First-principles data

compound & functional & remark & result \\
\hline
IrSi on ZnO(000-1) & r2SCAN meta-GGA & - & interface energy -0.83 J/m² \\
chalcopyrite MgGeAs2(110)/tetragonal AlGaAs2(112) [zincblende (110)], fit 2 & r2SCAN+rVV10 & not checked against measurements & valence offset (film less substrate) -0.06 eV; conduction offset (film less substrate) -0.21 eV \\
Rh3Se8 on 3C-SiC(110) & r2SCAN meta-GGA & - & interface energy 1.68 J/m² \\
ZrNI on Mo0.75W0.25S2 & r2SCAN+rVV10 with HSE06 band edges & - & electron barrier from the lower sheet into the upper -0.153 eV \\
Nb3Au2 on AlGaN2(10-10) & r2SCAN meta-GGA & - & interface energy 1.15 J/m² \\
PtSi on CdSe(10-10) & r2SCAN meta-GGA & - & interface energy 0.95 J/m² \\
TiSi2(111) (C49 type)–Pd(111) interface & r2SCAN+rVV10 & this method failed its lab check & work of separation 4.16 J/m²; work of adhesion (at most twice the metal's surface energy) 3.78 J/m²; contact angle 0 degrees \\
MoSi2N4/MgAl2Se4 vdW heterojunction & r2SCAN+rVV10 & - & binding energy 15.56 meV/Å²; spacing 3.366 Å; interface dipole -0.082 eV \\